Calculated properties

r²SCAN predicts that Al₃LaZn (I4̄m2) has a universal anisotropy index of 0.22.

r²SCAN gives FeRu₃Ta₄ (I4/mmm) a universal anisotropy index of 0.18.

r²SCAN predicts that GaSi₂Y₆ (Immm) has a universal anisotropy index of 0.09.

r²SCAN gives FeP₂RhSr (I4̄m2) a universal anisotropy index of 0.56.

r²SCAN gives Ti2MnCoRh2Al2 (P-4m2) a universal anisotropy index of 1.2.

r²SCAN predicts that Ga₃Ir₄NbY₂ (P4̄m2) has a universal anisotropy index of 1.3.

r²SCAN gives ordered Mg₀.₂₅Zn₀.₇₅Au (P4/mmm) a universal anisotropy index of 9.1.

r²SCAN gives NiPtV (Pmmm) a universal anisotropy index of 1.0.

r2SCAN+rVV10 predicts that Au₂SiSrTe₄ (I222) has a universal anisotropy index of 2.2.

r2SCAN+U gives AsMgMnO₆ (P3̄1c) a universal anisotropy index of 0.70.

r²SCAN predicts that Hf2NiPdCu2Al2 (P-4m2) has a universal anisotropy index of 0.77.

r²SCAN gives LaRu2P (Cmcm) a universal anisotropy index of 0.36.

r²SCAN gives Al₄Cr (I4/m) a universal anisotropy index of 0.76.

r²SCAN gives InNTi₃ (Cmmm) a universal anisotropy index of 0.49.

r²SCAN predicts that Sc₅SeSn₃ (P6₃/mcm) has a universal anisotropy index of 0.12.

r²SCAN predicts that IrMgZn (Imma) has a universal anisotropy index of 0.48.

r²SCAN gives MnCo7 (Fm-3m) a universal anisotropy index of 5.5.

r²SCAN gives Cu₃Ga₄La₂Ni (P4̄m2) a universal anisotropy index of 1.8.

r²SCAN predicts that Mg₈RuSn₂ (Immm) has a universal anisotropy index of 2.0.

r²SCAN predicts that AlCr₅Nb₆ (Immm) has a universal anisotropy index of 0.58.

r²SCAN predicts that MgNb₄Ru₅ (P4/mmm) has a universal anisotropy index of 0.26.

r²SCAN predicts that CuPd₂Pt₃ (P3̄m1) has a universal anisotropy index of 0.89.

r²SCAN predicts that ScRh2Sn (Fm-3m) has a universal anisotropy index of 1.1.

r²SCAN predicts that ordered Mg₀.₅Zn₂.₅Ga₄ (I4̄) has a universal anisotropy index of 0.88.

r²SCAN predicts that Ru₂Sm (P6₃/mmc) has a universal anisotropy index of 0.34.

r²SCAN predicts that IrRuV₂ (P2₁/m) has a universal anisotropy index of 0.24.

r²SCAN predicts that BaCuZn₄ (C2/m) has a universal anisotropy index of 3.8.

r²SCAN predicts that GaNiRuZr (F4̄3m) has a universal anisotropy index of 1.9.

r²SCAN gives Hf2V3Mn (R-3m) a universal anisotropy index of 0.60.